PdNiSb [F-43m]
functional: BEEF-vdW
near-Fermi-level density of states (DOS, window half-width ≈ 0.4 eV): 0.712 states/eV per atom

CoFeMn$_{3}$NiPd$_{2}$ [C2/m]
functional: GGA-PBEsol
near-Fermi-level density of states (DOS, window half-width ≈ 0.4 eV): 0.830 states/eV per atom
spin polarisation near the Fermi level: -47.30 %
Voigt–Reuss–Hill shear modulus: 51.90 GPa
Young's modulus (Voigt–Reuss–Hill average): 141.2 GPa
maximum local spin moment: 3.625 μ_B
ν (Hill average): 0.361

Zr$_{6}$FeSi$_{2}$ (zirconium iron silicide) [P31m], neutral Fe-on-Si antisite, 27-atom simulation cell
functional: r²SCAN
near-Fermi-level density of states (DOS, window half-width ≈ 0.4 eV): 0.985 states/eV per atom

Pd$_{4}$Ag$_{3}$Te (palladium silver telluride) [I4/mmm], neutral Te vacancy defect, 32-atom simulation cell
functional: HSE12
near-Fermi-level density of states (DOS, window half-width ≈ 0.4 eV): 0.245 states/eV per atom